* orthorhombic Y₃Sc₅ [Pmm2, No. 25]: DFT (r2SCAN) shear elastic modulus 30.4 GPa, Young's modulus 75.5 GPa, Poisson's ratio 0.24, ρ 3.63 g cm⁻³, K 48.3 GPa, A^U 0.06
* rhombohedral CrVF₆ [R3̄, No. 148]: r2SCAN+U shear elastic modulus 42.1 GPa, Young's modulus 93.1 GPa, Poisson's ratio 0.11, ρ 3.75 g cm⁻³, K 34.0 GPa, A^U 3.2
* rhombohedral Pr₂Ni₇: DFT (r2SCAN) shear elastic modulus 53.0 GPa, Young's modulus 141 GPa, Poisson's ratio 0.33, ρ 8.76 g cm⁻³, K 136 GPa, A^U 0.17
* trigonal CaMgPd₂Si₂ [P3̄m1, No. 164]: DFT (r2SCAN) shear elastic modulus 40.9 GPa, Young's modulus 106 GPa, Poisson's ratio 0.30, ρ 5.07 g cm⁻³, K 83.4 GPa, A^U 0.96
* hexagonal Ir₂ZnB [P6₃/mmc, No. 194]: DFT (r2SCAN) shear elastic modulus 96.9 GPa, Young's modulus 258 GPa, Poisson's ratio 0.33, ρ 15.6 g cm⁻³, K 257 GPa, A^U 2.0
* orthorhombic PrPS [Pnma, No. 62]: DFT (r2SCAN) shear elastic modulus 47.4 GPa, Young's modulus 118 GPa, Poisson's ratio 0.25, ρ 4.99 g cm⁻³, K 77.7 GPa, A^U 0.37
* rhombohedral PdCrTe₃ [R3̄, No. 148]: DFT (r2SCAN) shear elastic modulus 19.8 GPa, Young's modulus 53.8 GPa, Poisson's ratio 0.36, ρ 7.22 g cm⁻³, K 62.5 GPa, A^U 0.57
* tetragonal Zr₂Ni₂Rh₄B [I4/mmm, No. 139]: DFT (r2SCAN) shear elastic modulus 88.1 GPa, Young's modulus 233 GPa, Poisson's ratio 0.32, ρ 9.79 g cm⁻³, K 222 GPa, A^U 0.11